Cu2BeSiTe4 (Pc) | r2SCAN+rVV10 | theoretical density 5.67 g/cm^3 | energy relative to competing phases 13 meV/atom | crystal binding energy relative to isolated atoms 3.56 eV/atom
Ti7N8(0001) surface (R-3m) | r2SCAN | γ_surf 0.77 J m-2